Computed values

## MgMn2Se2Te (Imm2)
DFT-PBEsol results
remark: not the ground state
total magnetic moment per atom: 1.7 μB per atom

## In2CoNiSb2 (No. 160)
r2SCAN+rVV10 results
E_form: -0.1 eV/atom

## LiHgI3 (C2/m)
DFT-r2SCAN results
electron effective mass: 0.33 mₑ

## Cd2Hg2ZnS5 (No. 8)
DFT-r2SCAN results
average volume per atom: 24 Å3/atom

## TiPd7 (No. 139)
vdW-DF2 results
average volume per atom: 17 Å3/atom

## Pd3PtTe4 (No. 12)
DFT-r2SCAN results
longitudinal sound speed in the polycrystalline material: 3.694 km/s
transverse elastic wave velocity in the polycrystal: 1.368 km/s
θ_D from elastic constants: 165.5 K

## zinc-blende GaAs (F-43m), +3.6% uniaxial strain along [111]
DFT-r2SCAN results
lowest zone-center optical phonon frequency (negative if imaginary): 247.4 cm-1

## Li4Ge4As3P (No. 160)
DFT-PBEsol results
highest zone-center phonon frequency of the computed cell: 321.3 cm-1

## La3ZnCdSn2 (No. 44)
MACE-MPA-0 (machine-learned potential) results
E_form: -0.6 eV/atom

## Ta3OsRu2Fe3Zn3 (No. 44)
DFT-PBEsol results
mean density of states in a window of roughly ±0.4 eV centred on E_F: 0.881 states/eV per atom
electron spin polarization in an energy window around E_F: -42.90 %
highest zone-center phonon frequency of the computed cell: 250.8 cm-1
maximum spin magnetic moment on a single atom: 0.792 μ_B
mixing enthalpy with respect to F-43m TaRuFeZn and F-43m TaOsFeZn: -0.832 meV per atom

## WPd2Ag (No. 123), +1.5% biaxial strain in the (001) plane
DFT-PBEsol results
mean density of states in a window of roughly ±0.2 eV centred on E_F: 0.446 states/eV per atom
mean Fermi velocity ⟨v_F⟩: 5.647 10⁵ m/s
total energy per atom referenced to zero strain: 6.469 meV per atom
average in-plane normal stress (+ tensile, − compressive): 4.428 GPa

## Ru2GaAl (Fm-3m), on the lattice of Co2GaAl
DFT-HSE06 results
computed energy band gap: 0.0 eV